HISS gives tetragonal MgNi2Al [P4/mmm, No. 123] a volume per atom of 12.6 Å3/atom.

r2SCAN+D3(BJ) gives beta-NbNO ((010)-plane biaxial strain: +1%) (remark: without LO-TO splitting) a top zone-centre optical mode of 813 cm-1.